First-principles data

When the O_{C}-H_{i} associate in 4H-silicon carbide (space group P63mc) (4H polytype, charge 0, spin 1/2, on the quasi-cubic site of C, about C1 symmetry, nucleus: Si with 4 C at 1.88 to 1.89 Å, 2.96 Å from the atom with the most spin) is calculated with HSE06 hybrid DFT (remark: this charge is never the stable one), the ∫(ρ↑ − ρ↓) dV over the atom's Voronoi cell is 0.032 electrons, the s-orbital spin population in the atom's PAW sphere is 0.002 electrons, the local p-channel spin population (PAW-sphere projection) is 0.004 electrons and the d-orbital spin population in the atom's PAW sphere is 0.007 electrons.